## InAlBP3 [Cm]
r²SCAN results
m<sub>e</sub>*: 0.35 m_0